Calculated properties

Calculations on an O atom (bonded to 3 In and 1 Ga; 2.56 Å from the defect) at interstitial H (charge -1; as H on metal; nearest metals In at 1.8 Å, In at 1.8 Å, Ga at 2.7 Å, Ga at 3.1 Å and In at 3.2 Å) in amorphous InGaZnO4 with HSE06 on r2SCAN geometries (remark: such values missed their lab check; a learned potential made the glass; usually not the lowest form at this charge; the sign means little, as η is near 1) yield a ¹⁷O NMR quadrupolar coupling parameter C_Q of -2.86 MHz.